First-principles data

GdMnO3 (Pnma) | LAK | spin moment of Gd 6.91 μB | spin moment of Mn 3.33 μB